Simulation summary

Task: estimate the DFT (PBEsol) result for V5Pd7 (C2/m).
Answer: calculated band gap E_g 0.0 eV

Task: estimate the PBEsol+SOC result for NdCuPb (P6_3/mmc) (remark: not the ground state).
Answer: calculated band gap E_g 0.0 eV

Q: What does B1WC give for CO2 (Pbcn) (at 4 GPa)?
A: The calculated band gap E_g is 8.4 eV.

Task: estimate the HSEsol result for Ga5Al3TeSe7 (P3m1).
Answer: calculated band gap E_g 1.1 eV

Q: What does sX-LDA give for Sc3SbIn2F14 (Imm2) (at a pressure of 10 GPa)?
A: The calculated band gap E_g is 4.1 eV.

Task: estimate the rVV10 result for C18H10Br2N2 (P2_1/c).
Answer: calculated band gap E_g 2.0 eV

Q: What does HISS give for Ti5Ge (P-62m)?
A: The calculated band gap E_g is 0.0 eV.

Q: What does GW (G0W0@r2SCAN) give for ordered Ge1.5Si1.5N4 (R3) (ε_[0001] = +3%, uniaxial)?
A: The calculated band gap E_g is 4.7 eV.